compound & space group & method & average DOS within approximately ±0.4 eV of the Fermi level [states/eV per atom] \\
\hline
BaLa5Se8 & I-4, no. 82 & HSE06 & 0.491 \\